DFT results

3× supercell of the second Ru (10-13) GB structure containing a loose-site vacancy and a tight-site vacancy by PET-MAD (a learned potential) -> segregation energy per defect -0.282 eV, boundary energy 1.86 J/m², excess volume 0.378 Å
Σ5(100) twist GB of Cu with its roomy lattice site vacant by r2SCAN (on a learned potential's structure, coarse mesh) -> segregation energy per defect -0.739 eV, boundary energy 1.11 J/m²
a Σ7 twist (0001) grain boundary in Ru with S for its tight atom by PET-MAD (a learned potential) -> segregation energy per defect -1.22 eV, excess volume 0.390 Å
Σ5(310) grain boundary in Co, second form, with its roomy atom taken out and its tight atom taken out, in a 2-fold cell by PET-MAD (a learned potential) -> segregation energy per defect -1.39 eV, boundary energy 2.18 J/m², excess volume 0.439 Å